Q: What does PBEsol on r2SCAN+rVV10 geometries give for perovskite (BaTiO3)_8 containing 4 Ba-site Sr and 4 Ti-site Hf (single SQS, zero stress, space group P1, pseudocubic axes with a ≤ b ≤ c) (remark: not checked against measurements)?
A: The ⟨Z*_aa⟩ of Ba is 2.73 e, the mean Ba BEC along b is 2.79 e, the mean Z*_cc(Ba) is 2.74 e, the ⟨Z*_aa⟩ of Sr is 2.56 e, the mean Sr BEC along b is 2.56 e and the mean Z*_cc(Sr) is 2.62 e.